## NiMnO2 (Fd-3m)
r2SCAN+U results
density: 6.06 g/cm³
energy above competing phases: 7 meV/atom

## C15 HfCo2 (Fd-3m)
r²SCAN results
density: 12.04 g/cm³
cohesive energy: 5.55 eV/atom
states at Fermi level: 0.43 per eV per atom

## Lu5AgSe8 (P-1)
r2SCAN+rVV10 results
density: 7.51 g/cm³
energy above competing phases: 38 meV/atom
cohesive energy: 5.26 eV/atom

## ZnMnWBr7 (C2/m)
r2SCAN+U+rVV10 results
density: 4.90 g/cm³
energy above competing phases: 40 meV/atom

## AgF3 (C222_1)
r²SCAN results
density: 4.88 g/cm³
energy above competing phases: 25 meV/atom
cohesive energy: 2.51 eV/atom

## Ti3Fe3C (P4/mmm)
r²SCAN results
density: 6.14 g/cm³
energy above competing phases: 161 meV/atom
cohesive energy: 5.40 eV/atom
states at Fermi level: 0.46 per eV per atom

## Eu2Ru3IrAs4 (C222)
r²SCAN results
density: 9.49 g/cm³
energy above competing phases: 1 meV/atom
cohesive energy: 4.97 eV/atom
states at Fermi level: 0.47 per eV per atom

## PbAuI3 (R-3)
r2SCAN+rVV10 results
density: 6.90 g/cm³
energy above competing phases: 59 meV/atom
cohesive energy: 2.65 eV/atom